DFT results

α-cristobalite SiO2(101) with 4.9 single silanols per nm², band of the bend of NH bonded to Mo and N (mixed with the rock of NH2 bonded to N; the higher in wavenumber of 2 such; one mode per cell) at the reacting site after the step O-MoCl4* + N2H4 → O-MoCl3(NHNH2)* + HCl (earlier: MoCl5 binds at O-H and loses Cl as HCl), 1.6 nm² cell
functional: DFT (PBEsol)
remark: such values missed their lab check in r2SCAN+rVV10; the product may have lower forms
harmonic vibrational frequency: 1425 cm-1